{"compound": "2H-WTe2", "space_group": "P6_3/mmc", "system": "-1.5% (0001) biaxial strain", "method": "rev-vdW-DF2", "out-of-plane strain ε⊥ for the (0001) orientation [%]": 0.762}
{"compound": "Ni4SiGe3", "space_group": "Pm", "system": "+1.5% axial strain in the [100] direction", "method": "DFT-LDA", "average DOS within approximately ±0.2 eV of the Fermi level [states/eV per atom]": 0.294}
{"compound": "BiMnO3", "space_group": "P4mm", "expt.": "BiMnO3 (perovskite): density 8.43 g/cm³ (from unit-cell volume)", "method": "GGA-PBE", "mass density [g/cm³]": 8.229, "average nearest-neighbor distance [angstrom]": 2.038, "cell length a [angstrom]": 3.894, "unit cell dimension c [angstrom]": 4.151, "mean bond length between the Mn site and its 5 nearest neighbours [angstrom]": 1.961}
{"compound": "PdRh3", "space_group": "Pm-3m", "method": "WC", "remark": "doubtful", "Fermi-surface average of vF [10⁵ m/s]": 3.055}
{"compound": "GeTe", "space_group": "P6_3mc", "expt.": "GeTe (R3m): formation enthalpy -7.8 kcal/mol (298 K)", "method": "DFT-LDA", "remark": "doubtful: it includes the strain energy of another functional's geometry", "E_form [eV per atom]": 0.11}
{"compound": "PdPtNi", "space_group": "P3m1", "method": "MACE-MPA-0 (machine-learned potential)", "average volume per atom [A^3/atom]": 14.2}
{"compound": "WReO6", "space_group": "P4/mmm", "system": "starting from the P4/mmm structure", "method": "r²SCAN", "average DOS within approximately ±0.4 eV of the Fermi level [states/eV per atom]": 0.165}
{"compound": "RuCo3GeSi3", "space_group": "R3", "system": "+1.6% axial strain in the [11-20] direction", "method": "PET-OMat-S (machine-learned potential)", "average volume per atom [A^3/atom]": 12.0}
{"compound": "CoNi2Si6", "space_group": "I4/mmm", "system": "under an applied pressure of 4.5 GPa", "method": "LDA (VWN)", "average DOS within approximately ±0.2 eV of the Fermi level [states/eV per atom]": 0.143}
{"compound": "alpha-Sr3P2O8", "space_group": "R-3m", "system": "+1.6% biaxial strain in the (0001) plane, other dimensions held", "method": "GGA-PBE", "reciprocal of the direction-averaged inverse hole effective mass [m_e]": 2.124, "strain energy Es [meV/atom]": 4.290, "average in-plane stress (σxx + σyy)/2 (tensile > 0) [GPa]": 3.304}
{"compound": "Nb2O5", "space_group": "Pbam", "system": "-0.5% axial strain in the [010] direction", "method": "WC", "reciprocal of the direction-averaged inverse hole effective mass [m_e]": 4.029}
{"compound": "Mg2SiO4", "space_group": "P-3m1", "expt.": "Mg2SiO4 (forsterite, olivine, Pnma): band gap 8.8 eV (approximate)", "method": "HSE06@PBE", "theoretical smallest direct gap [eV]": 6.602}
{"compound": "Pb3GeS4", "space_group": "P4/mmm", "method": "r²SCAN", "average volume per atom [A^3/atom]": 25.2}
{"compound": "NiRhCo2", "space_group": "R-3m", "method": "GGA-PBE", "average DOS within approximately ±0.2 eV of the Fermi level [states/eV per atom]": 1.308, "Fermi-surface average of vF [10⁵ m/s]": 2.942, "spin polarization near the Fermi level [%]": -51.41, "largest local magnetic moment (spin contribution) [Bohr magnetons]": 1.810}
{"compound": "LuBiAl2O6", "space_group": "P4/mmm", "method": "HSE06@PBE", "theoretical smallest direct gap [eV]": 4.544}
{"compound": "TlBiS2", "space_group": "R-3m", "expt.": "band gap 0.4 eV", "method": "GW (G₀W₀@PBE)", "theoretical energy gap [eV]": 0.55}
{"compound": "Fe7Ni", "space_group": "Im-3m", "system": "-1.5% axial strain in the [110] direction", "method": "GGA-PBE", "net spin moment [μB per atom]": 2.23}
{"compound": "InGaZnO4", "space_group": "R3m", "system": "-1% (0001) biaxial strain", "method": "GGA-PBE", "out-of-plane strain ε⊥ for the (0001) orientation [%]": 0.929}
{"compound": "hcp Co", "space_group": "P6_3/mmc", "method": "MACE-MPA-0 (machine-learned potential)", "remark": "without LO-TO splitting", "highest-frequency Γ mode without LO–TO splitting [cm⁻¹]": 246}
{"compound": "Ti5SiN8", "space_group": "I-4", "method": "GLLB-SC", "electron effective mass [m_e]": 1.27}
{"compound": "K6NbVSe8", "space_group": "R3", "method": "PET-MAD-S 1.6 (machine-learned potential)", "B0 [GPa]": 18}
{"compound": "Pt2Co3Ni3", "space_group": "P4mm", "system": "same cell size and shape as Fe2Co3Ni3", "method": "GGA-PBEsol", "net spin moment [μB per atom]": 0.90}
{"compound": "ScRe6Sn6", "space_group": "P6/mmm", "method": "GGA-PBE", "average DOS within approximately ±0.4 eV of the Fermi level [states/eV per atom]": 0.883}
{"compound": "YAl4N5", "space_group": "R-3m", "system": "+1% (10-10) biaxial strain", "method": "GGA-PBE", "unit cell dimension c [angstrom]": 37.27, "mass density [g/cm³]": 4.521, "average nearest-neighbor distance [angstrom]": 2.096, "shortest bond length from Y to its first coordination sphere [angstrom]": 2.316, "longest Y bond length in the first coordination shell [angstrom]": 2.324, "out-of-plane strain ε⊥ for the (10-10) orientation [%]": -0.548}